Calculated properties

Pt3IrGe4 in Pm
functional: PBEsol
DOS near E_F (about ±0.4 eV): 0.264 states/eV per atom

AlZn2Ca5 in Fmmm, neutral aluminum monovacancy, 32-atom cell
functional: vdW-DF3-opt2
DOS near E_F (about ±0.4 eV): 0.937 states/eV per atom

Zn2Au2Ba3P4 in P-3m1, substitutional mercury on the zinc site, 1 in 8
functional: PBEsol
DOS near E_F (about ±0.4 eV): 0.193 states/eV per atom

Ir6WTa in P4/mmm, neutral iridium on the tantalum site, 32-atom cell
functional: HISS
DOS near E_F (about ±0.4 eV): 0.327 states/eV per atom

Zn2CoSc3 in P4/mmm, neutral scandium monovacancy (next to 4 Co, 6 Sc and 4 Zn), 24-atom cell
functional: r2SCAN
DOS near E_F (about ±0.4 eV): 0.660 states/eV per atom
spin polarization ratio near the Fermi energy: 6.05 %
maximum local spin moment: 1.284 μB

La2Ir4InGa3 in P-4m2
functional: r2SCAN
DOS near E_F (about ±0.4 eV): 0.450 states/eV per atom

Ag2Mg9Sr in P6/mmm
functional: r2SCAN
DOS near E_F (about ±0.4 eV): 0.389 states/eV per atom

AuNb2C in R-3m, substitutional copper on the gold site, 1 in 7
functional: HSE06
DOS near E_F (about ±0.4 eV): 0.414 states/eV per atom

Ga3Pd2Ca in P6/mmm, neutral palladium monovacancy, 36-atom cell
functional: PBEsol
DOS near E_F (about ±0.4 eV): 0.439 states/eV per atom

Ba3Sr2Pd in Immm, In substituting for Pd, 25% In
functional: HSE12s
DOS near E_F (about ±0.4 eV): 1.050 states/eV per atom

Al3CoSc4 in P4/mmm
functional: vdW-DF2
DOS near E_F (about ±0.4 eV): 0.512 states/eV per atom
spin polarization ratio near the Fermi energy: 9.53 %
maximum local spin moment: 0.925 μB

BiCu3S4 in P-43m
functional: SCAN
DOS near E_F (about ±0.4 eV): 0.589 states/eV per atom

WAl4 in Cm, Ge substituting for Al (site 2 of 7), 1 in 24
functional: PBEsol
DOS near E_F (about ±0.4 eV): 0.286 states/eV per atom

RuTi2 in Cmcm, neutral ruthenium monovacancy, 36-atom cell
functional: r²SCAN+D3(BJ)-ATM
DOS near E_F (about ±0.4 eV): 0.789 states/eV per atom

β-W-type InNb3, substitutional zinc on the niobium site, 1 in 24
functional: PBEsol
DOS near E_F (about ±0.4 eV): 1.083 states/eV per atom

Zr6C3N2 in C2/m
functional: r²SCAN+D3(BJ)
DOS near E_F (about ±0.4 eV): 0.296 states/eV per atom